Si (Fd-3m), interstitial Ga at the perfect 60° dislocation, Burgers vector 1/2⟨110⟩, line along ⟨110⟩, glide plane (111), core structure: glide set, with a 5/7 ring and its core atoms paired along the line, one defect per 15.4 Å of line by r2SCAN meta-GGA -> distance from Ga to its nearest atom (in the bulk, charge +1) 2.48 Å, Löwdin charge of Ga (in the bulk, charge +1) -0.04 e